DFT results

- rock-salt GaN co-doped with 12.5 at.% Mg and 12.5 at.% Si (cation basis), zero stress, one Ga₃₆Mg₆Si₆N₄₈ special quasirandom structure (SQS): DFT (r2SCAN) (remark: not checked against measurements) unit-cell edge length a 4.197 Å
- (0001)-oriented crystalline SiO₂ (α-quartz) with 9.7 geminal surface hydroxyls per nm², C atom (in C12H33N4Zr; bonded to 3 H and N; one of 4 alike) of reacted Zr(NEtMe)4 (turned into C12H33N4Zr (with H from the slab, on O)), adsorbate coverage of 0.70 per nm²: r²SCAN ΔSCF on r²SCAN+rVV10 geometries (remark: its lab check passed, but had no case like this; other products may be lower) binding energy Eb of the carbon 1s level with respect to the vacuum level of the surface without adsorbates (calibrated to one measured line) 290.68 eV
- the aqueous cleavage of the B-O bond of B(OH)2-OSi(OH)3 (a cluster model of borosilicate glass) by two HF, 3 further explicit waters, etchant at 1 mol/L, its parts already together, associative path: LC-ωPBE-D3(BJ)/SMD//B3LYP-D4 (remark: this method missed its lab check) ΔGRC relative to isolated reactants (T = 25 °C) 23.6 kJ mol⁻¹, activation free energy ΔG‡ from the isolated reactants to TS1 at 25 °C (H transfer with formation of the B-F bond) 50.5 kJ mol⁻¹, relative Gibbs energy of intermediate 1 (adduct, 25 °C, separated reactants = 0) 14.1 kJ mol⁻¹, relative free energy of the second transition structure (H transfer) at 25 °C, with the sum of the isolated reactants set to zero 26.6 kJ mol⁻¹, G(INT2, adduct) − G(separated reactants) at 25 °C 12.2 kJ mol⁻¹, Gibbs free energy at 25 °C of the 3rd activated complex (B-O bond scission plus 3 hydrogen transfers) minus that of the isolated reactants 49.5 kJ mol⁻¹
- the gas-phase dissociation WH5⁺ (rearranged) → WH4 + H⁺: ωB97M-V//ωB97X-D3(BJ) (remark: not checked against measurements) dissociation energy at 0 K 7.21 eV
- the reaction Al(Me-amd)(CH3)* → Al(CH3)* + Me-amd* on Al/Sc-terminated Al3Sc(111), Me-amd: N,N'-dimethylacetamidinate: harmonic transition-state theory on r²SCAN+rVV10//rev-vdW-DF2 (remark: the same calculation in rev-vdW-DF2 missed its lab check on barriers; DFT didn't follow the whole path) 200 °C forward rate constant, log10(k/s⁻¹) 7.4, 300 °C forward rate constant, log10(k/s⁻¹) 8.2, 400 °C forward rate constant, log10(k/s⁻¹) 8.8, log10 of the reverse rate constant in s⁻¹ at 300 °C, per site at unit coverages 8.3
- gas-phase reaction Al(CH3CH(CH2)CH3)2(N(CH3)2) → AlH(CH3CH(CH2)CH3)(N(CH3)2) + CH3C(CH2)CH3: rev-vdW-DF2//PBE0-D3(BJ) (remark: the same calculation in ωB97M-V missed its lab check) ΔrH(298 K) 91.1 kJ mol⁻¹
- amorphous InGaZnO₄ surface at a coverage of 6.9 OH per nm², surface O atom (bonded to Zn and Ga, and to Ti of the adsorbate; 0.6 Å below the adsorbate-free surface's top heavy atom) beside the adsorbed product of the step O-H* + Ti(NMe2)4 → O-Ti(NMe2)3* + HNMe2, adsorbate coverage of 0.86 per nm²: r²SCAN ΔSCF on r²SCAN+rVV10 geometries (remark: its lab check passed, but had no case like this; one small patch, and a learned potential made the glass; the surface is metastable, as it has a lower form; the product may have lower forms) binding energy Eb of the oxygen 1s level with respect to the vacuum level of the surface without adsorbates (calibrated to one measured line) 534.44 eV, ΔBE(O 1s) vs. the substrate peak -0.11 eV, initial-state contribution to the O 1s core-level shift relative to the substrate peak -0.30 eV, ΔBE_final(O 1s) vs. substrate peak 0.19 eV
- one Mn atom on a substrate-free 1T-PtSe₂ single layer with an isolated Se vacancy in the upper atomic plane of Se, relaxed adsorption geometry, approach from above: r²SCAN+rVV10 (remark: this method missed its lab check) Δz from the sheet mid-plane (positive upward) 1.21 Å
- the gas-phase reaction Mn(Me-amd)2 + H2O → Mn(OH)(Me-amd) + HMe-amd, Me-amd: N,N'-dimethylacetamidinato: ωB97M-V//PBE0-D3(BJ) (remark: not checked against measurements) ΔH_rxn at 298 K 41.8 kJ mol⁻¹, free energy change ΔG for the reaction at 298 K, 1 bar 31 kJ mol⁻¹, free energy change ΔG for the reaction at 500 K, 1 bar 21 kJ mol⁻¹, free energy change ΔG for the reaction at 700 K, 1 bar 11 kJ mol⁻¹
- Y-substituted Al₀.₆₇Sc₀.₃₃N in the rocksalt structure (Y cation-site fraction 12.5%), zero stress, one Al₂₆Sc₁₆Y₆N₄₈ special quasirandom structure (SQS): r²SCAN+rVV10 volume per cation 20.59 Å³
- wurtzite-structure AlN containing 8.33 at.% magnesium and 8.33 at.% silicon relative to total cations, (0001) film, -2% epitaxial strain, one Al₄₀Mg₄Si₄N₄₈ SQS supercell, single-domain state: DFT (LDA) (remark: not checked against measurements) e33 1.27 C/m2, e31 -0.77 C/m2, e15 -0.51 C/m2, piezoelectric stress constant e31,f of a clamped thin film -1.12 C/m2
- H-transfer step from adsorbed CH₃OH to the Rh(211) surface, CH₃OH* → CH₂OH* + H*: harmonic transition-state theory on r²SCAN+rVV10//rev-vdW-DF2 (remark: the same calculation in rev-vdW-DF2 missed its lab check on barriers; the slab's lower magnetic state isn't used) 200 °C forward rate constant, log10(k/s⁻¹) 8.8, 300 °C forward rate constant, log10(k/s⁻¹) 9.3, 400 °C forward rate constant, log10(k/s⁻¹) 9.6, log10 of the reverse rate constant in s⁻¹ at 300 °C, per site at unit coverages 5.2, log10 of the fraction of gas-phase collisions with the surface that lead to reaction at 300 °C 0.0